With PBEsol, we obtain for ZnSiO3 (zinc metasilicate) (#8) ((001)-plane biaxial strain: +2%) a longest Zn–X distance (X = first-shell neighbor) of 2.121 Å and a (001) out-of-plane strain of -1.112 %.